Crystal; Symmetry; Functional; Heat of formation [eV per atom]; measured
Sn₂Te₅; #166; vdW-DF-cx; -0.1; -
GeNb₂Te₄; #2; r2SCAN+rVV10; -0.6; -
LaThRu₂As₂O₂; #99; r2SCAN; -2.1; -
MgPtO₃; #161; r2SCAN; -1.6; -
rock salt CaTe; -; r2SCAN; -1.9; formation enthalpy -263.6 kJ/mol (B1, 298.15 K)
CuAlS₂; #26; HSE06; -1.0; -
ZnCN₂; #119; B3LYP; -0.1; -
W2O3; R-3c; r2SCAN+U; -1.4; -